BiCu6O8 (#225) was studied in AM05, where its electronic density of states near the Fermi level (within about 0.4 eV) equals 0.566 states/eV per atom. Within rev-vdW-DF2, a neutral S vacancy (site 4 of 7) in Ta3MoS7Se (R3m) (36-atom cell) is found to have an electronic density of states near the Fermi level (within about 0.4 eV) of 0.472 states/eV per atom. Within PBEsol, a Co substitutional on Ge (Co_{Ge}) in Fe13Ge3 (#221) (on 1 of 6 sublattice sites) is found to have an electronic density of states near the Fermi level (within about 0.4 eV) of 0.924 states/eV per atom, an electron spin polarization in an energy window around E_F of -5.80 %, a cell spin magnetic moment of 54.2 μB and a maximum local spin moment of 2.439 μB. Pt substituting for Cu in Nb4Cu3 (Cmmm) (1 in 12) was studied in vdW-DF3-opt2, where its electronic density of states near the Fermi level (within about 0.4 eV) equals 0.909 states/eV per atom.